First-principles data

compound & space group & system & method & remark & electron affinity χ [eV] \\
\hline
TlCuZrSe3 & Cmcm & (110) surface, 3.7 Å film & HISS+SOC & - & 3.9 \\
tetragonal AgCl2Cs(1 0 0) surface & - & 7.4 Å film & HSE06 hybrid DFT & - & 2.4 \\
BaGaSnSb3 & P21/m & (010) surface, 4.5 Å film & r2SCAN meta-GGA & - & 3.3 \\
Cl6CoLiRb2(11-20) surface & P-3m1 & 6.8 Å film & r2SCAN meta-GGA & - & 4.5 \\
BaLi2SiTe4(1 0 0) surface & I-42m & 7.5 Å film & HSEsol & - & 3.7 \\
GaN4PZn2(1 0 0) surface & I-4 & 8.9 Å film & r2SCAN meta-GGA & - & 5.3 \\
orthorhombic silicon diphosphide & Pnma & two-dimensional crystal, 2 layers & DFT-LDA & - & 4.6 \\
In3Al2AsSb4 & C2 & (100) surface, 14.9 Å film & DFT-LDA & - & 4.2 \\
LiO6Si2V(0 0 1) surface & C2/c & 9.9 Å film & HISS & doubtful: this k-mesh is coarse for a metal & 3.9 \\
AuCuGa2O4(11-20) surface & P-6m2 & 4.5 Å film & HSE06 hybrid DFT & - & 3.7 \\
scheelite-type lutetium orthovanadate(1 0 1) surface & - & 13.5 Å film & HISS & - & 2.5 \\
Ag2BeSnTe4(1 0 0) surface & I-42m & 9.1 Å film & SOGGA & - & 4.3 \\
CdGa2HfO6(10-10) surface & P-3m1 & 8.9 Å film & r2SCAN meta-GGA & - & 4.0 \\
BiLaNi(1 1 0) surface & F-43m & 9.4 Å film & r2SCAN meta-GGA & - & 2.9 \\
CdHg4STe4(1 0 0) surface & Imm2 & 4.5 Å film & r2SCAN meta-GGA & - & 3.7 \\
Ag2Se8Sn3(1 1 0) surface & C2/m & 13.0 Å film & r2SCAN meta-GGA & - & 4.6 \\